Calculated properties

[r2SCAN + SOC] orthorhombic calcium metaplumbate (remark: The undoped crystal's own electrons and holes change the coefficient by 10 μV/K or more up to 10¹⁸ per cm³ at 900 K, and the second set's often at heavier doping and lower temperature too. Those values hang on the gap, and on giving electrons and holes the same relaxation time. r2SCAN usually makes a gap too narrow. HSE06 gives these bands a gap of 1.70 eV): Seebeck coefficient at zero doping and T = 600 K = -558 μV K⁻¹
[r2SCAN+rVV10] monoclinic IrY4Te2Se [P2/m]: Vzz at the Ir nucleus = -11.8 ×10²¹ V/m², EFG asymmetry (Ir) = 0.02, magnitude of CQ(Ir) = 233 MHz, highest ν_NQR(Ir) = 117 MHz
[r2SCAN + SOC] AgSnAsTe3 [P21/m], holes (remark: The undoped crystal's own electrons and holes change the coefficient by 10 μV/K or more up to 10¹⁹ per cm³ at 600 K and up to 10²⁰ at 900 K, and the second set's often at heavier doping and lower temperature too. Those values, of which some even have their sign reversed, hang on the gap, and on giving electrons and holes the same relaxation time. r2SCAN usually makes a gap too narrow. HSE06 gives these bands a gap of 0.53 eV): maximum PF/τ at room temperature = 21 ×10¹⁰ W/(m K² s), maximum PF/τ at 600 K = 32 ×10¹⁰ W/(m K² s), maximum PF/τ at 900 K = 41 ×10¹⁰ W/(m K² s)
[DFT (r2SCAN)] ZrxRu1−xO2 (x = 0.625) [Pbcn], randomly substituted solid solution: spin magnetisation per atom = 0.00 Bohr magnetons per atom
[DFT (r2SCAN)] cubic Au4AgSr [F-43m]: Vzz at the Au nucleus = -27.2 ×10²¹ V/m², EFG asymmetry (Au) = 0.00, magnitude of CQ(Au) = 359 MHz, highest ν_NQR(Au) = 180 MHz
[DFT (r2SCAN)] tetragonal Ga4Ti2Tm [I4/mmm]: antiferromagnetic ordering temperature in the absence of 4f moments = 110 K
[DFT (r2SCAN)] tetragonal RuCr2Nb3 [P4/mmm] (remark: metallic, and in good metals electrons carry most of the heat): bulk modulus divided by modulus of rigidity = 3.31, minimum lattice thermal conductivity κ_min = 1.0 W/m-K
[DFT (r2SCAN)] tetragonal Pt2FeMn [P4/mmm]: Vzz at the Pt nucleus = 12.1 ×10²¹ V/m², EFG asymmetry (Pt) = 0.09
[r2SCAN+rVV10] monoclinic BiSnPd2Ba [P21/m]: elastic stiffness constant C35 = 0.6 GPa
[hybrid DFT (HSE06)] rhombohedral lanthanum aluminate, vacancy–H defect pair (Vac_O–H_i): E_bind (isolated defects minus complex) for Vac_O^2+ + H_i^1+ ⇌ (Vac_O–H_i)^3+ = -0.13 eV
[GW (G₀W₀@r2SCAN)] cubic AlZnIrTi [F-43m]: calculated electronic band gap = 0.46 eV
[DFT (r2SCAN)] LaRh3 on a Ge(001) substrate: energy per unit interface area = -0.82 J m-2
[DFT (r2SCAN)] Ag2AuZn3 [Fmmm], 197Au Mössbauer spectrum: electric quadrupole splitting at the gold nucleus = 0.93 mm/s, Vzz at the Au nucleus = 8.55 ×10²¹ V/m², EFG asymmetry (Au) = 0.36
[DFT (r2SCAN)] diamond-cubic silicon [Fd-3m], migration of the W interstitial, net charge 0 (remark: only the highest hops were relaxed with spin polarisation; At the saddle of hop 1 the triplet is lower still, by 0.14 eV, so the defect may change its spin there; Yamaguchi's spin projection, with the triplet's ⟨S²⟩ of 2.16, would put the pure singlet at the saddle of hop 1 at roughly 2.6 eV; If the spin changes on the way, to 2 unpaired electrons, the barrier in r2SCAN could be as low as 2.33 eV): migration energy along at least the [0 1 1] direction = 2.47 eV
[HSE06 + SOC] rhombohedral SrZr4As6O24 [R-3], p-type transport (remark: The holes are so heavy that they may hop rather than move in bands, which the calculation assumes): maximum PF/τ at room temperature = 2.8 ×10¹⁰ W/(m K² s), maximum PF/τ at 600 K = 2.8 ×10¹⁰ W/(m K² s), maximum PF/τ at 900 K = 3.3 ×10¹⁰ W/(m K² s)
[hybrid DFT (HSE06)] rhombohedral Co2Cs3Cl8 [R-3m]: calculated electronic band gap = 0.49 eV
[r2SCAN + SOC] rhombohedral V3TaSe8 [R-3m]: orbital moment per Ta atom (M ∥ c) = 0.001 μB, μ_orb of Ta (spins ∥ a) = -0.012 μB, μ_orb of V (spins ∥ a) = -0.019 μB
[r2SCAN + SOC] CoPt2Cu [Pmmm]: magnetic anisotropy constant K = 2.72 MJ/m³, MCA energy = 0.91 meV per magnetic atom, magnetic anisotropy field HK = 12 T, magnetic hardness parameter = 3.14, theoretical maximum energy product = 69 kJ/m³
[HSE06 + SOC] junction between MgS and ZnS1−xTex (x = 0.3125) on ZnS0.6875Te0.3125(001) (remark: the hole barrier from the first layer into the second missed its lab check): electron barrier from MgS into ZnS0.6875Te0.3125 = -0.356 eV
[r2SCAN with HSE06 band edges] monoclinic Ca6K2Si4O15 [P2/c], substitutional N impurity at the O site (N_O), site 2e, (x, y, z) = (0, 0.26, 0.25), μ limit with the lowest defect E_form: formation energy (EF = Eg/2) = 0.68 eV
[DFT (r2SCAN)] Cs2BiF6 [Fm-3m]: electron effective mass = 7.20 m_0
[r2SCAN+rVV10] tetragonal Au2BaS2 [I41/amd]: magnitude of CQ(Au) = 677 MHz, highest ν_NQR(Au) = 342 MHz
[r2SCAN + SOC] Fe2Al [I4/mmm]: magnetic anisotropy constant K = -0.042 MJ/m³, MCA energy = -0.0049 meV per magnetic atom
[r2SCAN + SOC] 21H-silicon carbide: intrinsic Seebeck coefficient along the a axis at 900 K = -723 μV K⁻¹
[r2SCAN+rVV10 with HSE06 band edges] Fd-3m Si(110)/Pnna BiNbO4(010) heterojunction (remark: this method missed its lab check): electron barrier from BiNbO4 into Si = -0.42 eV
[hybrid DFT (HSE06)] glassy Si40N40O20, substitutional Ag impurity at the Si site (Ag_Si) (remark: this method missed its lab check in oxides; a learned potential made the glass; only 2 of 6 sites gave a value): SD of vertical charge transition level from E_VBM across defect sites (q: 0 → -1) = 0.58 eV
[DFT (r2SCAN)] Ba12PdAu6 [R-3]: magnitude of CQ(Au) = 194 MHz, highest ν_NQR(Au) = 102 MHz
[r2SCAN with HSE06 band edges] ZrO2 [Pca21], Nb on Zr's site, in the growth that favours it most: formation energy (EF = Eg/2) = -0.68 eV
[r2SCAN with HSE06 band edges] ilmenite-type zinc metastannate [R-3], interstitial O (O_i): ε(2+/1+) − Ev = 0.65 eV
[r2SCAN+U] monoclinic KVS2O8 [C2/m], for T = 300 K: lattice thermal conductivity along the a axis = 2.0 W/m-K, b-direction phonon thermal conductivity kph = 3.2 W/m-K, c-axis phonon thermal conductivity kph = 0.84 W/m-K
[DFT (r2SCAN)] orthorhombic WTa [Imma]: first (lowest) plasmon energy = 21.66 eV, hyperbolic bandwidth = 0.00 eV
[DFT-PBEsol] TbTiGe [I4/mmm]: electron-phonon mass enhancement parameter λ of minority-spin carriers = 0.63, minority-spin transport electron-phonon coupling constant = 0.70